* Cs2LiTaTe4 [Fddd]: r2SCAN+rVV10 theoretical Kane parameter E_p for the transition across the lowest direct bandgap 0.19 eV
* Ba2InSbTe5 [#62]: r2SCAN+rVV10 with independent particles and HSE06's gap, where absorption reaches 1 per μm (remark: by direct transitions alone, 0.34 eV above the indirect gap) photon energy at which the absorption coefficient reaches 1 μm⁻¹ 1.57 eV
* triiron silicide [#221]: r2SCAN magnetic moment per atom 1.89 μB/atom [lab value: Fe3Si (D0_3, Fm-3m): saturation moment per atom = 1.15 μB (polycrystal, 300 K, MPMS magnetometry)]
* L21 Rh2MnAl: r2SCAN, for the best-conducting or the mean polarisation (remark: above a zero of ε1 at 1.43 eV that is too damped to count) lowest plasmon energy ħω_p (highest-conductivity or averaged polarization) 17.53 eV
* PdAsS [#198]: r2SCAN, with independent particles film k at 248 nm 1.80, real part of the film's complex refractive index at 248 nm 1.69
* strontium metavanadate [#60]: r2SCAN magnetic moment per atom 0.00 μB/atom
* Ag2Au3Zn3 (112) [#71]: r2SCAN surface energy γ 0.95 J/m2
* hexagonal YGaO3 [#185]: r2SCAN lattice contribution to the thermal conductivity along a at 300 K (Boltzmann transport, r2SCAN functional) 9.55 W/m-K, b-axis κ_l at T = 300 K obtained by solving the BTE with the r²SCAN functional 9.55 W/m-K, lattice thermal conductivity κ_L in the c direction at 300 K from the phonon BTE with the r2SCAN functional 14.72 W/m-K, r2SCAN BTE mean free path Λ_50 at 50% thermal conductivity accumulation at 300 K 103.7 nm, isotope-pure κ_ph at T = 300 K, averaged over directions (BTE, r2SCAN) 11.38 W/m-K, 4ph scattering rate Γ_4ph normalised by the total rate for heat-carrying modes at 300 K (BTE with r2SCAN force constants) 3.4 %